With PBEsol, we obtain for ordered Al0.5In0.5P0.5As0.25Sb0.25 [#1] a volume of 25.3 Å³ per atom.